When Zr8N5 (P-4m2) is calculated with r²SCAN, the unit-cell parameter a is 4.565 Å and the lattice parameter c is 9.343 Å.
We ran r²SCAN on the (11-20) surface of NaSbSSe (R3m) (10.2 Å film) and found that its electron affinity χ is 3.59 eV.
When rhombohedral ordered Bi₂Te₁.₅Se₁.₅ (R-3m, rhombohedral) is calculated with PBE+D3(BJ) (remark: doubtful: the cell and its end members may not have kept one structure), the formation energy referenced to the R-3m phases of Bi₂Te₃ and Bi₂Se₃ is 8.398 meV atom⁻¹.
We ran PBE on the (110) surface of L10 FeNi (P4/mmm) (8.7 Å film) and found that its specific surface energy is 2.37 J m⁻².